otherwise H-covered 4H-SiC(000-1), reaction NH2* → NH2(g) (desorption of a radical) at a surface C atom, a neighbouring C bears H, 0.98 nm² cell
functional: HSE06-D3(BJ)//r2SCAN+rVV10
remark: not checked against measurements
desorption energy: 3.52 eV

the reaction CH2C(O)CHCHC(CC)CC* + O* → CH2C(O)CHCC(CC)CC* + OH* on Ru(10-11)
functional: r2SCAN+rVV10//rev-vdW-DF2
remark: the same calculation in rev-vdW-DF2 missed its lab check
activation barrier from the separately adsorbed reactants: 2.17 eV

non-crystalline In–Ga–Zn oxide with [In]:[Ga]:[Zn] = 2:1:2, O atom (of a hydroxyl; neighbours Zn at 2.11 Å (which has 4 O), In at 2.28 Å (5 O), In at 2.48 Å (5 O); H at 0.982 Å; 0.98 Å from the defect) at interstitial H (charge +1; as a hydroxyl; nearest metals In at 2.5 Å, Zn at 2.7 Å, In at 2.8 Å, Ga at 2.9 Å and In at 3.1 Å), 1 eV broadening, energy scale calibrated to ZnO's measured peak
functional: r2SCAN with half a core hole
remark: not checked against measurements; a learned potential made the glass
peak cross-section of the O K-edge absorption (1st of 5 peaks): 0.82 Mb
peak cross-section of the O K-edge absorption (2nd of 5 peaks): 0.88 Mb
peak cross-section of the O K-edge absorption (3rd of 5 peaks): 1.34 Mb
peak cross-section of the O K-edge absorption (4th of 5 peaks): 0.55 Mb
peak cross-section of the O K-edge absorption (5th of 5 peaks): 0.48 Mb

F_O in low-density a-InGaZnO4 (4.75 g/cm³), Fermi level at the conduction band minimum, against ½F2 and ½O2
functional: r²SCAN
remark: a learned potential made the glass; not checked against measurements
standard deviation over sites of the formation energy (charge +1): 0.27 eV

OH-terminated amorphous SiO2 (4.1 OH nm⁻²), reaction Ru(chd)(CO)3 → Ru(chd)(CO)2* + CO (Ru(chd)(CO)3 = tricarbonyl(1,3-cyclohexadiene)ruthenium) at a full inhibitor layer of trimethoxy(propyl)silane (bound by Si(nPr)(OMe)3 + H* → SiC5H13O2* + CH4O; 2.8 per nm²), 1.45 nm² cell, gas at 10 Pa
functional: transition-state theory on HSE06-D3(BJ)//r2SCAN+rVV10
remark: not checked against measurements; from a constrained structure, not a true saddle; one patch of a glass that a learned potential made; the final products' energy is unknown; the slab has a lower form; with estimated vibrations
log10 of the net rate per site in s⁻¹, ignoring competing reactions (150 °C): -46.5
log10 of the net rate per site in s⁻¹, ignoring competing reactions (250 °C): -37.7
log10 of the net rate per site in s⁻¹, ignoring competing reactions (350 °C): -31.7

non-crystalline In–Ga–Zn oxide with [In]:[Ga]:[Zn] = 2:3:1, Ga atom (bonded to 5 O; 3.59 Å from the defect) at an O vacancy holding one H (charge -1; as H on metal; the missing O was bonded to 1 In and 2 Ga; nearest metals Ga at 1.6 Å, Ga at 2.2 Å, In at 2.5 Å, Ga at 2.7 Å and Ga at 3.5 Å)
functional: LAK on r2SCAN geometries
remark: such values missed their lab check; a learned potential made the glass; it may ionize in a larger cell; metals trap two of the electrons, and in HSE06 such forms are almost never as stable as charge +1
quadrupole coupling C_Q of ⁷¹Ga: -21.1 MHz

β-ZrF4(-111), reaction Zr(py)2* + 4 F* → Zr vacancy + ZrF4(py)2(g) (py = pyridine) at a top Zr atom (originally bonded to 6 F), 1.80 nm² cell
functional: HSE06-D3(BJ)//r2SCAN+rVV10
remark: not checked against measurements; a state may be metastable
desorption energy of the etch product: 2.65 eV

(W, N) co-doped anatase TiO2 (1 W_Ti + 2 N_O in 8 f.u.), lowest arrangement found, stress-free, space group Cm, the ideal anatase cell's axes a ≤ b, single domain at 0 K and fixed strain
functional: r2SCAN+rVV10 with PBEsol's Born charges and ε∞
remark: this method missed its lab check
lowest principal static permittivity: 26.4
middle principal static permittivity: 50.8
highest principal static permittivity: 57.6

amorphous Si40O40N18C10H14 cell representing SiOCN with 11 at.% H, one CO2 molecule, at one cell's bottleneck, in a ring of 11 Si, 1 C, 3 N and 7 O atoms, centred 2.17 Å from the nearest atom of the undisturbed glass, closest contact C to H 2.32 Å
functional: r2SCAN+rVV10
remark: the glass is a bond-switching model; for the intact gas, which may also react with the glass
length of the hop over the barrier: 4.6 Å
largest net move of an atom of the glass in the hop over the barrier: 0.4 Å
barrier of that single hop from its shallower side (at coarser settings): 0.32 eV
barrier of that single hop from its deeper side (at coarser settings): 0.40 eV

OH-terminated a-Al2O3 (rearranged) after substitution of F for 0.9 OH per nm², reaction OH(surface) + HF(g) → F(surface) + H2O(g), 1.11 nm² cell
functional: HSE06//r2SCAN+rVV10
remark: not checked against measurements; one patch of a glass that a learned potential made
mean reaction energy (from zero up to this coverage): -0.61 eV

a-GaZnO (Ga:Zn = 1:1), Zn atom (bonded to 4 O at 1.91 to 2.08 Å), defect-free, quenched sample 1
functional: LAK on r2SCAN geometries
remark: such values missed their lab check; a learned potential made the glass
quadrupole coupling C_Q of ⁶⁷Zn: -25.3 MHz

Tl (Fm-3m), r2SCAN structure
functional: r²SCAN
remark: the lattice has imaginary phonons at 295 K in one or more functionals
mean Fermi velocity: 13.3 ×10⁵ m/s